Computed values

Fe5RhPt2 (space group I4/mmm); MACE-MPA-0 (machine-learned potential); atomic volume: 13.5 Å3/atom
BaRu2AsP (space group I4mm); hybrid DFT (HSE06); near-Fermi-level density of states (DOS, window half-width ≈ 0.2 eV): 0.251 states/eV per atom; Hill shear modulus: 51.56 GPa; E_VRH: 130.2 GPa; C11: 206.8 GPa; C12: 77.14 GPa; C13: 54.13 GPa